reaction RhCp(CO)2(g) → Rh(s) + 5/2 C2H2(g) + 2 CO(g) by RPBE//rev-vdW-DF2 (remark: this method missed its lab check, putting depositions too far uphill) => ΔEel for the reaction 6.19 eV, ΔG_rxn (200 °C, each gas at 1 bar) 3.27 eV, ΔG_rxn (300 °C, each gas at 1 bar) 2.73 eV, ΔG_rxn (400 °C, each gas at 1 bar) 2.19 eV
the reaction Ru(CH2CHCHCH2)(PhEt)(g) + 2 (CH3)3CNH2(g) → Ru(s) + 9 C2H4(g) + 2 HCN(g), PhEt: ethylbenzene by RPBE//rev-vdW-DF2 (remark: this method missed its lab check, putting depositions too far uphill) => ΔEel for the reaction 6.96 eV, ΔG_rxn (200 °C, each gas at 1 bar) -0.22 eV, ΔG_rxn (300 °C, each gas at 1 bar) -1.55 eV, ΔG_rxn (400 °C, each gas at 1 bar) -2.86 eV
the reaction MoCp(CO)2(NO)(g) + 4/3 O3(g) → Mo(s) + 7 CO(g) + 5/2 H2(g) + 1/2 N2(g) by rev-vdW-DF2 (remark: this method missed its lab check, putting depositions too far uphill) => ΔEel for the reaction -3.12 eV, ΔG_rxn (200 °C, each gas at 1 bar) -9.28 eV, ΔG_rxn (300 °C, each gas at 1 bar) -10.39 eV, ΔG_rxn (400 °C, each gas at 1 bar) -11.50 eV
the reaction Ir(acac)3(g) + 24 N2O(g) → Ir(s) + 15 CO2(g) + 21/2 H2(g) + 24 N2(g), acac: acetylacetonate by optB88-vdW//rev-vdW-DF2 (remark: this method missed its lab check, putting depositions too far uphill) => ΔEel for the reaction -54.54 eV, ΔG_rxn (200 °C, each gas at 1 bar) -73.88 eV, ΔG_rxn (300 °C, each gas at 1 bar) -77.25 eV, ΔG_rxn (400 °C, each gas at 1 bar) -80.69 eV
reaction MoF₅(g) + 13/4 SiH₄(g) → MoSi₂(s) + 5/4 SiF₄(g) + 13/2 H₂(g), per MoF₅ consumed by r2SCAN+rVV10//rev-vdW-DF2 (remark: this method missed its lab check, putting depositions too far uphill) => ΔEel for the reaction -7.91 eV, ΔG_rxn (200 °C, each gas at 1 bar) -9.42 eV, ΔG_rxn (300 °C, each gas at 1 bar) -9.70 eV, ΔG_rxn (400 °C, each gas at 1 bar) -10.00 eV
the reaction Ni(PF3)4(g) + 2 SiCl4(g) + 4 H2(g) → NiSi2(s) + 4 PF3(g) + 8 HCl(g) by r2SCAN+rVV10//rev-vdW-DF2 (remark: this method missed its lab check, putting depositions too far uphill) => ΔEel for the reaction 7.86 eV, ΔG_rxn (200 °C, each gas at 1 bar) 3.77 eV, ΔG_rxn (300 °C, each gas at 1 bar) 2.97 eV, ΔG_rxn (400 °C, each gas at 1 bar) 2.18 eV
reaction 2 WOF4(g) + 3 SiCl4(g) + 6 H2(g) → W(s) + WO2F2(g) + 3 SiF2(g) + 12 HCl(g) by r2SCAN+rVV10//rev-vdW-DF2 (remark: this method missed its lab check, putting depositions too far uphill) => ΔEel for the reaction 11.02 eV, ΔG_rxn (200 °C, each gas at 1 bar) 6.69 eV, ΔG_rxn (300 °C, each gas at 1 bar) 5.81 eV, ΔG_rxn (400 °C, each gas at 1 bar) 4.95 eV
the reaction 11 AlH3(N(CH3)3)(g) + RuF5(g) → RuAl6(s) + 5 AlF(g) + 11 N(CH3)3(g) + 33/2 H2(g) by rev-vdW-DF2 (remark: this method missed its lab check, putting depositions too far uphill) => ΔEel for the reaction -6.13 eV, ΔG_rxn (200 °C, each gas at 1 bar) -19.18 eV, ΔG_rxn (300 °C, each gas at 1 bar) -21.70 eV, ΔG_rxn (400 °C, each gas at 1 bar) -24.25 eV
the reaction WOF4(g) + 5 SiH2Cl2(g) → WSi2(s) + 2 SiF2(g) + SiO(g) + 10 HCl(g) by RPBE//rev-vdW-DF2 (remark: this method missed its lab check, putting depositions too far uphill) => ΔEel for the reaction 7.86 eV, ΔG_rxn (200 °C, each gas at 1 bar) 3.17 eV, ΔG_rxn (300 °C, each gas at 1 bar) 2.25 eV, ΔG_rxn (400 °C, each gas at 1 bar) 1.34 eV
the reaction 7/3 Al(CH3)3(g) + TiF4(g) → TiAl(s) + 4/3 AlF3(g) + 7/2 C2H6(g) by optB88-vdW//rev-vdW-DF2 (remark: this method missed its lab check, putting depositions too far uphill) => ΔEel for the reaction -2.03 eV, ΔG_rxn (200 °C, each gas at 1 bar) -1.89 eV, ΔG_rxn (300 °C, each gas at 1 bar) -1.91 eV, ΔG_rxn (400 °C, each gas at 1 bar) -1.92 eV